Simulation summary

We ran DFT-HSE06 on S on N's site with added H near the interface of SiO2 on the polar faces of GaN (d = 3.9 Å into GaN, interface 1: Ga-polar GaN(0001)/SiO2) (remark: one site in one model; one charge is only metastable; this method missed its lab check) and found that its energy of the +2/+1 transition level relative to the valence-band edge of GaN is 3.27 eV. We ran DFT-r2SCAN on a V_N carrying 2 extra H atoms near the Al2O3/GaN(0001) heterointerface (d = 1.5 Å into GaN, interface 1: Ga-polar GaN(0001)/Al2O3) (remark: one site in one model; a metastable level in HSE06; the same calculation in HSE06 missed its lab check) and found that its energy of the +2/+1 transition level relative to the valence-band edge of GaN is 0.43 eV and its energy of the 0/-1 transition level relative to the valence-band edge of GaN is 2.03 eV. We ran HISS on a vacant N site near the interface of Si3N4 on both polar faces of GaN (interface 1 between GaN (Ga face, (0001)) and amorphous Si3N4, 5.1 Å into the Si3N4) (remark: one site in one model; a metastable level in HSE06; includes a wider rearrangement of the stack; the carrier is trapped on other atoms nearby; its rebonding leaves an atom further out short of a bond; the same calculation in HSE06 missed its lab check) and found that its energy of the +3/+2 transition level relative to the valence-band edge of GaN is 1.38 eV. When an Al vacancy near the interface of pseudomorphic Al0.25Ga0.75N on GaN(0001) (6.1 Å into the Al0.25Ga0.75N from interface 2, the N face, (000-1), of GaN against Al0.25Ga0.75N, at a site bonded to 4 N) is calculated with DFT-r2SCAN (remark: one site in one model; one charge is only metastable; the defect moves or rebonds away from this site; the same calculation in HSE06 missed its lab check), the energy of the +4/+3 transition level relative to the valence-band edge of GaN is -0.54 eV.